Simulation summary

When BaYSe2F (P4/mmm) is calculated with rMGGAC, the hole conductivity effective mass (directional harmonic mean) is 0.515 m0.